DFT results

double perovskite MoZnBa<sub>2</sub>O<sub>6</sub>, at 16 GPa by r2SCAN => atomic volume 12 Å^3/atom